Computed values

With transition-state theory on rev-vdW-DF2//r2SCAN+rVV10, we obtain for the reaction HfCl4 → HfCl3* + Cl* at a full inhibitor layer of aniline (bound by aniline → C6H6N* + ½ H2; 3.9 per nm²), less one molecule per cell, on Mo(110), with half a layer of O in threefold hollows (2×1) (1.82 nm² cell, gas at 10 Pa) (remark: not checked against measurements; from a constrained structure, not a true saddle; the top may be a constrained point on the way into the layer; with estimated vibrations) an Arrhenius activation energy E<sub>a</sub> with the adsorbed state as initial state, T = 250 °C of 0.55 eV, a log10 of the rate constant from the adsorbed state in s⁻¹ at 250 °C of 6.8, a log10 of the rate constant of the reverse reaction in s⁻¹ at 250 °C of 4.4 and a log10(r<sub>fwd</sub> / s⁻¹) per site at 250 °C, reverse reaction neglected of -1.5.
Calculations on the reaction [C6H5N]H* + NiCp2 → [C6H5N]Ni(C5H5)* + CpH (NiCp2 = bis(cyclopentadienyl)nickel) at a full inhibitor layer of aniline (bound by aniline → C6H6N* + ½ H2; 4.5 per nm²), less one molecule per cell, on bare TiN(100) (1.78 nm² cell) with r2SCAN+rVV10 (remark: not checked against measurements; a spectator ligand has slipped on or left its metal) yield a TS energy relative to separated reactants of 2.17 eV, a barrier height measured from the adsorbed state of 2.86 eV and a final-state energy with products adsorbed, relative to reactants at infinite separation of 1.73 eV.
Calculations on the reaction Ru(tmm)(CO)3 → Ru(tmm)(CO)2* + CO (Ru(tmm)(CO)3 = tricarbonyl(trimethylenemethane)ruthenium) at a full inhibitor layer of acetic acid (bound by AcOH + OH* → C2H3O2* + H2O; 4.1 per nm²) on amorphous MoO<sub>3</sub> surface bearing 4.1 OH groups per square nanometer, a model of the native oxide on Mo metal (surface cell area 1.46 nm²) with rev-vdW-DF2//r2SCAN+rVV10 (remark: not checked against measurements; from a constrained structure, not a true saddle; one patch of a glass that a learned potential made; the reference layer relaxed to a lower form) yield a ΔE<sub>TS</sub>, inhibited minus uninhibited surface, each at its best site of 0.38 eV.
Calculations on the reaction C4H7O* → C3H7* + CO* at a full inhibitor layer of butanal (bound by butanal → C4H7O* + ½ H2; 5.4 per nm²) on clean Pt(111) (surface cell area 1.67 nm²) with transition-state theory on optB88-vdW//r2SCAN+rVV10 (remark: r2SCAN+rVV10 missed its lab check on layers' densities and losses; the reference surface relaxed to a lower form; with estimated vibrations) yield a log10 of the forward rate constant in s⁻¹ at 250 °C of -2.7.
Calculations on the reaction Ru(PhEt)(Et-chd·H)* + H2 → RuH(PhEt)(Et-chd·H)* + H* (with that H on an atom that held the fragment) on amorphous HfO<sub>2</sub> (6.7 OH/nm²) after the reaction O-H* + Ru(PhEt)(Et-chd) → O-Ru(PhEt)(Et-chd·H)* (supercell area 1.19 nm², p<sub>gas</sub> = 10 Pa) with transition-state theory on rev-vdW-DF2//r2SCAN+rVV10 (remark: not checked against measurements; a lower path may exist; one patch of a glass that a learned potential made; the precursor's own reaction is doubtful; with estimated vibrations) yield a log10 of the rate constant from the adsorbed state in s⁻¹ at 250 °C of -0.2.
Calculations on trimethoxy(propyl)silane adsorbed on β-phase Si<sub>3</sub>N<sub>4</sub>(0001) covered by 6.0 OH and 6.0 NH per nm² (surface cell area 1.50 nm²) with transition-state theory on rev-vdW-DF2//r2SCAN+rVV10 (remark: not checked against measurements; the slab has a lower form) yield an Arrhenius desorption activation energy of the intact molecule at 250 °C of 0.83 eV, a log10(k<sub>des</sub>/s⁻¹) for molecular desorption at 150 °C of 9.5, a log10(k<sub>des</sub>/s⁻¹) for molecular desorption at 250 °C of 11.4 and a log10(k<sub>des</sub>/s⁻¹) for molecular desorption at 350 °C of 12.7.
With HSE06-D3(BJ)//r2SCAN+rVV10, we obtain for the reaction O-H* + MoO2(acac)2 → O-MoO2(acac)* + Hacac (MoO2(acac)2 = bis(acetylacetonato)dioxomolybdenum) at a full inhibitor layer of acetylacetone (enol) (bound by Hacac + OH* → C5H7O2* + H2O; 3.6 per nm²) on amorphous Al2O3 with 7.2 OH per nm² (1.11 nm² cell) (remark: not checked against measurements; crowded by its periodic images; one patch of a glass that a learned potential made; the slab has a lower form) a barrier height measured from the adsorbed state of 2.69 eV.
Calculations on the reaction HfCl4 → HfCl3* + Cl* at a full inhibitor layer of aniline (bound by aniline → C6H6N* + ½ H2; 3.3 per nm²), less one molecule per cell, on clean Ru(10-10) (supercell area 0.92 nm², p<sub>gas</sub> = 10 Pa) with transition-state theory on rev-vdW-DF2//r2SCAN+rVV10 (remark: not checked against measurements; its electronic state is in doubt; r2SCAN+rVV10's magnetism here may be an artefact; with estimated vibrations) yield an Arrhenius activation energy E<sub>a</sub> with the adsorbed state as initial state, T = 250 °C of 0.46 eV, a log10 of the rate constant from the adsorbed state in s⁻¹ at 250 °C of 8.7, a log10 of the rate constant of the reverse reaction in s⁻¹ at 250 °C of 4.6 and a log10(r<sub>fwd</sub> / s⁻¹) per site at 250 °C, reverse reaction neglected of 4.1.
With r2SCAN+rVV10, we obtain for the reaction O-H* + Ru(EtCp)2 → O-Ru(EtCp)* + EtCpH (Ru(EtCp)2 = bis(ethylcyclopentadienyl)ruthenium) at a full inhibitor layer of (tert-butyl)(dimethylamino)dimethylsilane (bound by SiMe2(tBu)(NMe2) + H* → SiC6H15* + C2H7N; 2.1 per nm²) on a-SiO<sub>2</sub> with a surface OH coverage of 4.1 per nm² (surface cell area 1.45 nm²) (remark: not checked against measurements; one patch of a glass that a learned potential made; the slab has a lower form) a final-state energy with products adsorbed, relative to reactants at infinite separation of 1.49 eV.
With transition-state theory on rev-vdW-DF2//r2SCAN+rVV10, we obtain for the reaction [C4H9S]* + AlCl3 → Cl* + [C4H9S]AlCl2* at a full inhibitor layer of butanethiol (bound by BuSH → C4H9S* + ½ H2; 6.1 per nm²) on clean W(110) (supercell area 1.48 nm², p<sub>gas</sub> = 10 Pa) (remark: not checked against measurements; from a constrained structure, not a true saddle; the top may be a constrained point on the way into the layer; with estimated vibrations) a log10 of the rate constant from the adsorbed state in s⁻¹ at 250 °C of -15.9.
Calculations on MoCl5 adsorbed on Co(0001) with 1 ML of H in fcc hollow sites (surface cell area 0.84 nm²) with transition-state theory on r2SCAN+rVV10 (remark: not checked against measurements; a structure isn't fully relaxed; another reaction may be faster; the adsorbed molecule has a nearly broken bond) yield an Arrhenius desorption activation energy of the intact molecule at 250 °C of 0.83 eV, a log10 of the attempt frequency for molecular desorption in s⁻¹ at 250 °C of 17.0, a log10(k<sub>des</sub>/s⁻¹) for molecular desorption at 150 °C of 7.1, a log10(k<sub>des</sub>/s⁻¹) for molecular desorption at 250 °C of 9.0, a log10(k<sub>des</sub>/s⁻¹) for molecular desorption at 350 °C of 10.3 and a log10(k<sub>des</sub>/s⁻¹) for molecular desorption at 450 °C of 11.1.
With transition-state theory on optB88-vdW//r2SCAN+rVV10, we obtain for Si(NCO)4 adsorbed on a full inhibitor layer of aniline (bound by aniline → C6H6N* + ½ H2; 5.4 per nm²), less one molecule per cell, on clean Cu(111) (supercell area 1.48 nm², p<sub>gas</sub> = 10 Pa) (remark: not checked against measurements; with estimated vibrations) a log10 θ<sub>mol</sub>,eq (fractional, non-reactive) at 250 °C of -8.8.
With transition-state theory on HSE06-D3(BJ)//r2SCAN+rVV10, we obtain for the reaction O-[C3H9Si]* + MoCl5 → O-MoCl4* + [C3H9Si]Cl at a full inhibitor layer of (dimethylamino)trimethylsilane (bound by SiMe3(NMe2) + H* → SiC3H9* + C2H7N; 2.3 per nm²), less one molecule per cell, on hydroxylated rutile SnO<sub>2</sub>(110) with terminal and bridging OH at 4.7 and 4.7 per nm² respectively (supercell area 1.29 nm², p<sub>gas</sub> = 10 Pa) (remark: not checked against measurements; a higher saddle may lie on the way; an unconfirmed saddle; sensitive to the slab's thickness; with estimated vibrations) a log10 of the net turnover frequency in s⁻¹ at 250 °C, neglecting competing reactions of -24.7, a log10 of the net turnover frequency in s⁻¹ at 400 °C, neglecting competing reactions of -17.9 and a log10 of the net turnover frequency in s⁻¹ at 550 °C, neglecting competing reactions of -14.7.
Calculations on the reaction MoCl5 → MoCl4* + Cl* at a full inhibitor layer of 3-hexyne (bound by hexyne + H* → C6H11*; 2.8 per nm²), less one molecule per cell, on wz-CoO(0001) with 5.7 bridging OH nm⁻², as a model of the native oxide on cobalt (surface cell area 1.40 nm²) with r2SCAN+rVV10 yield a Bader charge on the reacting Co atom in the transition state of 1.23 e, a Bader charge on the reacting O atom in the transition state of -0.85 e, a Bader charge on the reacting Mo atom in the transition state of 2.20 e and a Bader charge on the reacting Cl atom in the transition state of -0.66 e.
With transition-state theory on HSE06-D3(BJ)//r2SCAN+rVV10, we obtain for the reaction Ru(acac)2(CO)2 → Ru(acac)2(CO)* + CO (Ru(acac)2(CO)2 = bis(acetylacetonato)dicarbonylruthenium) on hydroxylated m-ZrO<sub>2</sub>(-111) with 4.5 bridging OH/nm² (supercell area 1.33 nm², p<sub>gas</sub> = 10 Pa) (remark: r2SCAN+rVV10 missed its lab check on sticking probabilities; crowded by its periodic images; includes a rearrangement of the surface; the adsorbed molecule has a nearly broken bond; with estimated vibrations) a log10 of the net turnover frequency in s⁻¹ at 150 °C, neglecting competing reactions of -17.6, a log10 of the net turnover frequency in s⁻¹ at 250 °C, neglecting competing reactions of -11.5, a log10 of the net turnover frequency in s⁻¹ at 350 °C, neglecting competing reactions of -7.5 and a log10 of the net turnover frequency in s⁻¹ at 450 °C, neglecting competing reactions of -6.3.
With transition-state theory on rev-vdW-DF2//r2SCAN+rVV10, we obtain for the reaction MoOF3* + H2 → MoHOF2* + HF on amorphous Ta<sub>2</sub>O<sub>5</sub> with 4.7 OH per nm², carrying the product of O-H* + MoOF<sub>4</sub> → O-MoOF<sub>3</sub>* + HF (supercell area 1.27 nm², p<sub>gas</sub> = 10 Pa) (remark: not checked against measurements; an unconfirmed saddle; one patch of a glass that a learned potential made; the precursor's own reaction is doubtful; the slab has a lower form; with estimated vibrations) an Arrhenius activation energy E<sub>a</sub> with the adsorbed state as initial state, T = 250 °C of 1.23 eV, a log10 of the rate constant from the adsorbed state in s⁻¹ at 250 °C of -0.7 and a log10 of the reaction probability at 250 °C of -14.6.
Calculations on the reaction Ru(acac)2* + H2 → RuH(acac)* + Hacac on AlN(0001), with NH2 on three in four of the top Al atoms and NH3 on the rest, carrying the product of N-H* + Ru(acac)3 → N-Ru(acac)2* + Hacac (surface cell area 1.00 nm²) with rev-vdW-DF2//r2SCAN+rVV10 (remark: not checked against measurements; the gaseous product is hardly bound there; the polar slab has an unscreened field; the precursor's own reaction is doubtful) yield a final-state energy with products adsorbed, relative to reactants at infinite separation of 0.92 eV.
Calculations on the reaction O-[C3H9Si]* + Ru(EtCp)2 → O-Ru(EtCp)* + [C3H9Si]EtCp (Ru(EtCp)2 = bis(ethylcyclopentadienyl)ruthenium) at a full inhibitor layer of (dimethylamino)trimethylsilane (bound by SiMe3(NMe2) + H* → SiC3H9* + C2H7N; 2.5 per nm²), less one molecule per cell, on amorphous Si2N2O with 1.7 NH2, 3.4 OH and 3.4 NH per nm² (1.18 nm² cell) with ωB97M-V//r2SCAN+rVV10 (remark: not checked against measurements; its edge-sharing tetrahedra may be unusually reactive; one patch of a glass that a learned potential made; the slab has a lower form) yield a final-state energy with products adsorbed, relative to reactants at infinite separation of 3.05 eV and a ΔE<sub>r</sub> for non-interacting reactants going to non-interacting products of 3.67 eV.
With rev-vdW-DF2//r2SCAN+rVV10, we obtain for the reaction SnCl4 → SnCl3* + Cl* on Si(100)-(2×1) with two H per dimer, one on each dimer atom (surface cell area 1.18 nm²) (remark: r2SCAN+rVV10 missed its lab check on barriers; an approximate top, which may be no true saddle) a barrier height measured from the adsorbed state of 1.13 eV and a TS energy relative to separated reactants of 0.77 eV.
Calculations on the reaction Ge-H* + MoO2Cl2 → Ge-Cl* + MoHO2Cl on 2×1 reconstruction of the Si<sub>0.5</sub>Ge<sub>0.5</sub> (100) surface terminated with one hydrogen per dimerized atom (supercell area 1.22 nm², p<sub>gas</sub> = 10 Pa) with transition-state theory on optB88-vdW//r2SCAN+rVV10 (remark: r2SCAN+rVV10 missed its lab check on sticking probabilities; one random arrangement of the alloy) yield an Arrhenius activation energy E<sub>a</sub> with the adsorbed state as initial state, T = 250 °C of 0.78 eV, a log10 of the rate constant from the adsorbed state in s⁻¹ at 250 °C of 4.8, a log10 of the rate constant of the reverse reaction in s⁻¹ at 250 °C of 10.4 and a log10 of the reaction probability at 250 °C of -7.7.
With r2SCAN+rVV10, we obtain for the reaction [C6H5N]H* + Ru(EtCp)2 → [C6H5N]Ru(EtCp)* + EtCpH (Ru(EtCp)2 = bis(ethylcyclopentadienyl)ruthenium) at a full inhibitor layer of aniline (bound by aniline + OH* → C6H6N* + H2O; 4.9 per nm²), less one molecule per cell, on hydroxylated wz-ZnO(0001) slab with a bridging OH surface density of 5.6 nm⁻² (surface cell area 1.44 nm²) (remark: not checked against measurements; from a constrained structure, not a true saddle; the polar slab has an unscreened field) a TS energy relative to separated reactants of 5.77 eV and a barrier height measured from the adsorbed state of 6.50 eV.